First-principles data

La$_2$NI$_3$ [#12] was studied in r²SCAN+rVV10 shifted to the HSE06 gap, where its refractive index in the long-wavelength limit equals 2.26, its optical dielectric constant equals 5.10, its refractive index n (λ = 589 nm) equals 2.39, its birefringence Δn at long wavelengths equals 0.075, its optical anisotropy Δn (589 nm) equals 0.079 and its direct absorption edge (α = 1 μm⁻¹) equals 2.49 eV. Within r²SCAN shifted to the HSE06 gap+SOC, AgSbSeS [#160] is found to have a refractive index in the long-wavelength limit of 3.13, an optical dielectric constant of 9.82, a refractive index n (λ = 589 nm) of 3.92, a birefringence Δn at long wavelengths of 0.458, an optical anisotropy Δn (589 nm) of 0.623 and a direct absorption edge (α = 1 μm⁻¹) of 1.73 eV. KFeS$_2$ [#15] was studied in r²SCAN shifted to the HSE06 gap, where its refractive index in the long-wavelength limit equals 2.24, its optical dielectric constant equals 5.03, its refractive index n (λ = 589 nm) equals 2.47, its birefringence Δn at long wavelengths equals 0.296, its optical anisotropy Δn (589 nm) equals 0.402 and its direct absorption edge (α = 1 μm⁻¹) equals 2.63 eV. Within r²SCAN shifted to the HSE06 gap, ThSF$_2$ [#59] is found to have a refractive index in the long-wavelength limit of 2.17, an optical dielectric constant of 4.72, a refractive index n (λ = 589 nm) of 2.25, a birefringence Δn at long wavelengths of 0.171, an optical anisotropy Δn (589 nm) of 0.207 and an Abbe value of 22. Within r²SCAN shifted to the HSE06 gap, Cs$_2$AgZn(SCN)$_5$ [#31] is found to have a refractive index in the long-wavelength limit of 1.84, an optical dielectric constant of 3.37, a refractive index n (λ = 589 nm) of 1.89, a birefringence Δn at long wavelengths of 0.209, an optical anisotropy Δn (589 nm) of 0.230 and an Abbe value of 23. NaBeCrSe3 [Cmcm] was studied in r²SCAN shifted to the HSE06 gap, where its refractive index in the long-wavelength limit equals 2.72, its optical dielectric constant equals 7.38, its refractive index n (λ = 589 nm) equals 2.95, its birefringence Δn at long wavelengths equals 0.400, its optical anisotropy Δn (589 nm) equals 0.410 and its direct absorption edge (α = 1 μm⁻¹) equals 1.74 eV. Within r²SCAN shifted to the HSE06 gap, CaSiO$_3$ [#74] is found to have a refractive index in the long-wavelength limit of 1.84, an optical dielectric constant of 3.39, a refractive index n (λ = 589 nm) of 1.86, a birefringence Δn at long wavelengths of 0.005, an optical anisotropy Δn (589 nm) of 0.005 and an Abbe value of 72. When CaSiO3 (amorphous) is measured, the refractive index is 1.628 (at 589 nm, glass). When CaSiO3 (wollastonite, P-1) is measured, the size of the birefringence is 0.014 (at 589 nm, gamma minus alpha). K2Sn2Ge2O7 [P-3m1] was studied in r²SCAN shifted to the HSE06 gap, where its refractive index in the long-wavelength limit equals 1.90, its optical dielectric constant equals 3.60, its refractive index n (λ = 589 nm) equals 1.97, its birefringence Δn at long wavelengths equals 0.103, its optical anisotropy Δn (589 nm) equals 0.144 and its Abbe value equals 16. C$_{11}$H$_{14}$N$_2$O$_7$S [#4] was studied in r²SCAN+rVV10 shifted to the HSE06 gap, where its refractive index in the long-wavelength limit equals 1.67, its optical dielectric constant equals 2.80, its refractive index n (λ = 589 nm) equals 1.70, its birefringence Δn at long wavelengths equals 0.188, its optical anisotropy Δn (589 nm) equals 0.213 and its Abbe value equals 37. CuRh2O6 [Pmn21] was studied in r²SCAN shifted to the HSE06 gap, where its refractive index in the long-wavelength limit equals 5.60, its optical dielectric constant equals 31.4, its refractive index n (λ = 589 nm) equals 2.81, its birefringence Δn at long wavelengths equals 0.154, its optical anisotropy Δn (589 nm) equals 1.075 and its direct absorption edge (α = 1 μm⁻¹) equals 0.83 eV. SrMgP$_3$O$_2$N$_5$ [#14] was studied in r²SCAN shifted to the HSE06 gap, where its refractive index in the long-wavelength limit equals 1.87, its optical dielectric constant equals 3.49, its refractive index n (λ = 589 nm) equals 1.89, its birefringence Δn at long wavelengths equals 0.025, its optical anisotropy Δn (589 nm) equals 0.028 and its Abbe value equals 53. Sr$_4$V$_2$O$_9$ [#165] was studied in r²SCAN shifted to the HSE06 gap, where its refractive index in the long-wavelength limit equals 2.09, its optical dielectric constant equals 4.36, its refractive index n (λ = 589 nm) equals 2.17, its birefringence Δn at long wavelengths equals 0.068, its optical anisotropy Δn (589 nm) equals 0.080 and its Abbe value equals 17. Within r²SCAN shifted to the HSE06 gap, NaAl(CN$_2$)$_2$ [#60] is found to have a refractive index in the long-wavelength limit of 1.89, an optical dielectric constant of 3.56, a refractive index n (λ = 589 nm) of 1.92, a birefringence Δn at long wavelengths of 0.624, an optical anisotropy Δn (589 nm) of 0.671 and an Abbe value of 34. Cs$_4$PCl [#166] was studied in r²SCAN+rVV10 shifted to the HSE06 gap, where its refractive index in the long-wavelength limit equals 2.44, its optical dielectric constant equals 5.94, its refractive index n (λ = 589 nm) equals 1.51, its birefringence Δn at long wavelengths equals 0.560, its optical anisotropy Δn (589 nm) equals 0.490 and its direct absorption edge (α = 1 μm⁻¹) equals 0.95 eV. Bi$_2$O$_2$ICl [#99] was studied in r²SCAN+rVV10 shifted to the HSE06 gap, where its refractive index in the long-wavelength limit equals 2.51, its optical dielectric constant equals 6.28, its refractive index n (λ = 589 nm) equals 2.65, its birefringence Δn at long wavelengths equals 0.182, its optical anisotropy Δn (589 nm) equals 0.216 and its direct absorption edge (α = 1 μm⁻¹) equals 3.12 eV. Within r²SCAN shifted to the HSE06 gap, high-pressure CsB$_5$O$_8$ is found to have a refractive index in the long-wavelength limit of 1.59, an optical dielectric constant of 2.52, a refractive index n (λ = 589 nm) of 1.60, a birefringence Δn at long wavelengths of 0.036, an optical anisotropy Δn (589 nm) of 0.037 and an Abbe value of 88. Within r²SCAN shifted to the HSE06 gap, Li2PbZrF8 [I-4] is found to have a refractive index in the long-wavelength limit of 1.61, an optical dielectric constant of 2.59, a refractive index n (λ = 589 nm) of 1.62, a birefringence Δn at long wavelengths of 0.014, an optical anisotropy Δn (589 nm) of 0.014 and an Abbe value of 56. C$_{21}$H$_{16}$O [#2] was studied in r²SCAN+rVV10 shifted to the HSE06 gap, where its refractive index in the long-wavelength limit equals 1.88, its optical dielectric constant equals 3.55, its refractive index n (λ = 589 nm) equals 1.98, its birefringence Δn at long wavelengths equals 0.444, its optical anisotropy Δn (589 nm) equals 0.572 and its Abbe value equals 11. ZnScInO$_4$ [#74] was studied in r²SCAN shifted to the HSE06 gap, where its refractive index in the long-wavelength limit equals 1.96, its optical dielectric constant equals 3.83, its refractive index n (λ = 589 nm) equals 2.00, its birefringence Δn at long wavelengths equals 0.009, its optical anisotropy Δn (589 nm) equals 0.009 and its Abbe value equals 32. Within r²SCAN+rVV10 shifted to the HSE06 gap, C$_{10}$H$_{11}$BrO$_3$ [#9] is found to have a refractive index in the long-wavelength limit of 1.74, an optical dielectric constant of 3.04, a refractive index n (λ = 589 nm) of 1.78, a birefringence Δn at long wavelengths of 0.210, an optical anisotropy Δn (589 nm) of 0.233 and an Abbe value of 29. RbBa$_4$Sb$_3$O [#140] was studied in r²SCAN+rVV10 shifted to the HSE06 gap, where its refractive index in the long-wavelength limit equals 2.66, its optical dielectric constant equals 7.10, its refractive index n (λ = 589 nm) equals 3.27, its birefringence Δn at long wavelengths equals 0.084, its optical anisotropy Δn (589 nm) equals 0.137 and its direct absorption edge (α = 1 μm⁻¹) equals 2.02 eV. Within r²SCAN+rVV10 shifted to the HSE06 gap, FrRbAu4P2 [I-4m2] is found to have a refractive index in the long-wavelength limit of 2.92, an optical dielectric constant of 8.54, a refractive index n (λ = 589 nm) of 4.00, a birefringence Δn at long wavelengths of 0.462, an optical anisotropy Δn (589 nm) of 1.445 and a direct absorption edge (α = 1 μm⁻¹) of 1.58 eV. Within r²SCAN shifted to the HSE06 gap+SOC, KBiMgBr6 [P312] is found to have a refractive index in the long-wavelength limit of 2.00, an optical dielectric constant of 3.99, a refractive index n (λ = 589 nm) of 2.12, a birefringence Δn at long wavelengths of 0.062, an optical anisotropy Δn (589 nm) of 0.080 and an Abbe value of 9.3. Within r²SCAN+U shifted to the HSE06 gap, TaCoCa₂O₆ [P2₁/m] is found to have a refractive index in the long-wavelength limit of 2.18, an optical dielectric constant of 4.75, a refractive index n (λ = 589 nm) of 2.29, a birefringence Δn at long wavelengths of 0.172, an optical anisotropy Δn (589 nm) of 0.265 and an Abbe value of 12.